Computed values

Q: What does SCAN give for RuPdZn<sub>2</sub> in Fm-3m, No. 225?
A: The calculated E<sub>g</sub> is 0.00 eV.

Task: estimate the r2SCAN result for NbRu<sub>2</sub>Mn in Fm-3m, No. 225.
Answer: net magnetic moment μ 1.05 μB per atom

Q: What does r2SCAN give for InAlB<sub>2</sub>SbP<sub>3</sub> in Pmm2, No. 25?
A: The crystallographic density D<sub>x</sub> is 4.226 g/cm3, the mean distance to the closest neighbouring atom is 2.171 angstrom, the lattice parameter a is 3.613 angstrom, the lattice constant b is 7.371 angstrom, the c lattice constant is 5.579 angstrom and the P–neighbour distance averaged over the 2 closest atoms is 2.063 angstrom.

Task: estimate the r2SCAN result for TiSn<sub>2</sub>O<sub>6</sub> in P-31m, No. 162 (with the lattice vectors of ZrSn<sub>2</sub>O<sub>6</sub>).
Answer: calculated minimum direct band gap 2.593 eV